DFT results

Formula & Symmetry & Case & Functional & Remark & Result \\
\hline
Cl at the Ru(0001)/β-Si$_3$N$_4$(0001) coincidence interface & - & ground-state solute site, one solute per 1.58 nm² of interface, lattice-matched at 25:3 surface cells with a 30° twist, Si$_3$N$_4$ strained by 2.6% and 2.6% & r2SCAN & an idealized interface, with no sites tried inside the Si3N4 & d$_{min}$(Cl-Ru) at the Cl solute 2.31 Å; d$_{min}$(Cl-N) at the Cl solute 2.72 Å; d$_{min}$(Cl-Si) at the Cl solute 2.77 Å; net atomic charge of the Cl solute (Bader) -0.49 e; volume of the Voronoi polyhedron around the Cl solute 17.8 Å³ \\
a-In$_2$O$_3$:O_i & - & at a site where it relaxes in charge state 0 to a peroxide ion, with O–In bonds of 2.13 and 2.21 Å on one O and 2.18 and 2.28 Å on the other & DD-PBE0 & a learned potential made the glass; not checked against measurements, and a related check on crystals missed; a single hole may be bound too weakly; one site in one model & (0/-) defect level below the bottom of the conduction band 0.10 eV; (-/2-) defect level below the bottom of the conduction band 1.06 eV; (0/-) defect level above the top of the valence band 2.50 eV; (-/2-) defect level above the top of the valence band 1.55 eV \\
(La, F) co-doped rutile TiO$_2$ with 1 La replacing Ti and 1 F replacing O in 8 formula units & - & lowest-energy configuration found, relaxed to zero stress, space group P1, parent rutile axes with a ≤ b & r2SCAN+rVV10 & this method missed its lab check; the rutile cell is partly reconstructed; the cell is polar, so this may be a frozen ferroelectric's response; undoped rutile TiO2 comes out much too soft & soft-mode frequency along the a axis 222 cm-1; frequency of the soft mode polarized along b 222 cm-1; frequency of the c-polarised soft phonon 114 cm-1; a-axis soft-mode contribution normalized to the a-axis ionic dielectric constant 0.39; proportion of the ionic dielectric response along b arising from the soft phonon 0.27; ratio of the soft-mode dielectric strength to the ionic permittivity along c 0.21 \\
gas-phase ion-pair formation e⁻ + Hf(NH2)(NMe2) → Hf(NMe2)⁺ + NH2⁻ + e⁻ & - & - & r2SCAN-D4//ωB97X-D3(BJ) & not checked against measurements & thermochemical reaction threshold ΔE(0 K) 9.52 eV \\
(211) Si surface & Fd-3m & 18.9 Å slab, a cut that shares one atomic plane's atoms between the two sides, reconstructed in a cell of 3.85 × 18.84 Å & r2SCAN & may depend on the slab's thickness; the slab may have begun to change phase, so it may depend on the thickness; on a k-mesh that may miss the band edges & calculated slab bandgap with surface states 0.34 eV \\
otherwise bare Si(001)-2×1 surface with a full top layer of Ge atoms & - & neutral C atom on Si's site, 2.36 nm² slab cell & rev-vdW-DF2//r2SCAN+rVV10 & r2SCAN+rVV10 missed its lab check & layer-9-to-layer-2 segregation energy, negative values favour segregation -0.11 eV; ΔE(9→3) between dimer rows, negative when favorable 0.13 eV; segregation energy from the ninth to the third atomic layer (under a dimer row), negative if favourable -0.60 eV; segregation energy from the ninth to the fourth atomic layer (between the dimer rows), negative if favourable 0.10 eV; energy change on moving the atom from the ninth to the fourth layer, beneath a dimer row -0.51 eV; energy of the atom in the sixth layer relative to the ninth layer -0.06 eV \\
Ag$_3$O & P-31m & at the r2SCAN equilibrium geometry & r2SCAN + spin-orbit coupling + Boltzmann transport with a constant relaxation time & the same calculation in r2SCAN missed its lab check on Hall coefficients for a constant mean free path; it has a gap, or nearly one, in some functional, so may be no metal; a component's sign depends on the scattering that is assumed & low-field ordinary Hall constant at 295 K for a field applied along the a direction (positive if hole-like) -54.3 ×10⁻¹⁰ m³/C; ordinary weak-field Hall coefficient at 295 K with the field along the c axis (negative for electron-like carriers) -12.1 ×10⁻¹⁰ m³/C; directionally averaged low-field Hall coefficient R$_0$ at T = 295 K -40.2 ×10⁻¹⁰ m³/C \\
oxygen vacancy (V_O) in amorphous indium gallium zinc oxide with In:Ga:Zn = 1:1:4 & - & structure 3, 156 atoms per cell, E$_F$ = E$_C$, μ = ½E(O$_2$) & HSE06 & a learned potential made the glass; not checked against measurements; the highest saddle's energy is only estimated & E$_f$ + E$_m$ (lowest formation energy, long-range migration barrier), q = +2 3.88 eV \\